Computed values

Calculations on a neutral Mo-site vacancy (VMo) in 2H-MoS2 (24 atoms/cell) with vdW-DF-cx (remark: doubtful: the moment doesn't fit the electron count, so bands are partly filled on this k-mesh) yield a computed HOMO-LUMO gap of 0.000 eV.

With DFT-PBEsol, we obtain for a neutral As-site vacancy (VAs) in Ga3P2As [I-4m2] (30 atoms/cell) a computed HOMO-LUMO gap of 0.000 eV.

Calculations on a neutral Si vacancy (next to 3 C) in SiC [Amm2] (under +3% of biaxial strain in the (001) plane (on the ordered crystal's own axes), 32-atom cell) with PW91 yield a computed HOMO-LUMO gap of 0.000 eV.

Calculations on Fe substituting for Mn in MnS [R-3m] (1 in 14) with optB88-vdW yield a computed HOMO-LUMO gap of 0.000 eV.

With DFT-PBEsol, we obtain for Sn2SiGe3 [P3m1] a computed HOMO-LUMO gap of 0.000 eV.

With DFT-PBEsol, we obtain for Sb substituting for Te (next to 6 Sn) in PbSn4SeTe4 [I4/mmm] (25% Sb) a computed HOMO-LUMO gap of 0.000 eV.

With DFT-PBEsol, we obtain for In2GaSbAs2 [P3m1] a computed HOMO-LUMO gap of 0.000 eV.

With PBE0, we obtain for a neutral Mg vacancy (site 1 of 3) in Mg5CdO6 [C2/m] (24-atom cell) (remark: doubtful: the step to a band edge, which was taken from another method's bands, may not hold here) a computed HOMO-LUMO gap of 0.000 eV.

Calculations on a Fe-on-Co substitution (FeCo) (site 4 of 4) in Co8GeSi7 [R3] (site fraction 1/16) with AM05 yield a computed HOMO-LUMO gap of 0.000 eV.

With GFN1-xTB (tight binding), we obtain for an Al-on-Si substitution (AlSi) (next to 3 Ge and 1 Si) in SiGe [R3m] (+2.4% (0001) biaxial strain ({111} of the parent cubic lattice), 1 out of 16 replaced) a computed HOMO-LUMO gap of 0.000 eV.

Calculations on a Bi-on-Ge substitution (BiGe) in GeSi5 [P-3m1] (site fraction 1/8) with DFT (LDA) yield a computed HOMO-LUMO gap of 0.000 eV.

With DFT-PBE, we obtain for Zn substituting for Ag in chalcopyrite AgInSe2 [I-42d] (1 in 8) a computed HOMO-LUMO gap of 0.000 eV.

With optB88-vdW, we obtain for a N-on-Se substitution (NSe) in MoSSe [P-3m1] (ε_biaxial = -3%, strain plane (0001) in the ordered-cell basis, N doping level 12.5%) a computed HOMO-LUMO gap of 0.000 eV.

With optB88-vdW, we obtain for GaAl3As3Bi [R3m] a computed HOMO-LUMO gap of 0.000 eV.

Calculations on a S-on-N substitution (SN) (next to 3 Sn and 1 Zn) in ZnSnN2 [R3m] (site fraction 1/14) with DFT-PBEsol yield a computed HOMO-LUMO gap of 0.000 eV.

With DFT (LDA), we obtain for a neutral P-on-Al antisite (PAl) in InGaAlP3 [P3m1] (24 atoms/cell) a computed HOMO-LUMO gap of 0.000 eV.